Computed values

| compound | symmetry | system | method | remark | result | observed |
|---|---|---|---|---|---|---|
| Cd3BeS3Se | R3m, no. 160 | +3% [1-100]/[11-20] shear strain | SevenNet-0 (machine-learned potential) | - | energy relative to the unstrained cell 1.476 meV/atom; shear stress 0.667 GPa | - |
| ZrNiSn half-Heusler | - | ε_biax = +2% in the (001) plane | LDA | - | energy relative to the unstrained cell 13.34 meV/atom; mean in-plane stress, positive in tension 5.720 GPa | - |
| HfTe2 | P-3m1, no. 164 | - | HSEsol | - | theoretical band gap 0.0 eV | - |
| Sn2InTaO6 | P4/mmm | - | vdW-DF-cx | - | theoretical band gap 1.5 eV | - |
| ordered Sc0.8Al0.2N | I4/mmm, no. 139 | under 7.5 GPa | CHGNet 0.3.0 (machine-learned potential) | - | volume 11 Å³ per atom | - |
| NaNbSeS | P-6m2 | -1.5% uniaxial strain along [0001] | LDA | - | mean transverse strain 0.314 % | - |
| Sr2NiGe2O7 | P21212, no. 18 | - | PBE+U | - | lattice constant a 8.172 Å; lattice constant b 8.402 Å; lattice constant c 5.362 Å | - |
| ordered Sn0.25Si0.25Ge0.5 | P3m1, no. 156 | ε_biax = -1% in the (0001) plane | GFN1-xTB (tight binding) | - | volume 25 Å³ per atom | - |
| ZrSiC2 | P63mc, no. 186 | - | SCAN | - | theoretical smallest direct gap 1.161 eV | - |
| ordered In0.5AlGa0.5Se3 | Cm, no. 8 | - | SevenNet-0 (machine-learned potential) | doubtful: it relaxed to a cell whose proportions differ from the given one's by over 8% | energy of formation -0.7 eV per atom | - |
| ordered Cd0.5Zn0.5GeO3 | R3, no. 146 | - | PBEsol | - | shear modulus (Hill average) 51.55 GPa; Young's modulus (Hill average) 139.3 GPa; elastic constant C11 322.3 GPa; elastic constant C12 146.5 GPa; elastic constant C13 82.38 GPa | - |
| MnS | P4/nmm, no. 129 | under 2 GPa | PBEsol | - | density of states within about 0.2 eV of the Fermi level 0.713 states/eV per atom; mean Fermi velocity 2.620 10⁵ m/s; spin polarisation near the Fermi level -17.13 %; largest spin moment on one atom 1.169 μB; enthalpy relative to the NiAs type structure 19.88 meV/atom | MnS (α, Fm-3m) at ambient pressure: ordered moment 5 μB (for Mn, low temperature, neutron diffraction) |
| ZrSiO4 | F-43m, no. 216 | under 5 GPa | r2SCAN | - | lowest optical phonon at the zone centre (negative if imaginary) -119.7 cm⁻¹ | - |
| CoPbH3 | Cmcm, no. 63 | - | rev-vdW-DF2 | doubtful | net moment 0.1 μB per atom | - |
| GaB2As3 | Imm2 | +1% biaxial strain in the (001) plane, other dimensions held | revPBE | - | theoretical smallest direct gap 1.089 eV | - |
| La2FeAlO6 | P4/mmm | at 3 GPa | PBE | doubtful | largest spin moment on one atom 2.242 μB | - |